Computed values

- alpha-cristobalite SiO2 (101) surface carrying 4.9 × 10¹⁴ single silanols/cm², band of the bend of OH bonded to Si (the higher in wavenumber of 2 such; one mode per cell) at the reacting site after the step O-Hf(C5H5)(OH)2* + H2O → O-Hf(OH)3* + CpH (earlier: HfCp(NMe2)3 binds at O-H and loses NMe2 as HNMe2, then H2O replaces the grafted group's NMe2 with OH, releasing HNMe2 (twice)), computational cell 1.6 nm² in area: DFT-PBEsol (remark: not checked against measurements; the product may have lower forms; rough, from few k-points) per-cell infrared absorption intensity summed over x and y in the surface plane 110 km/mol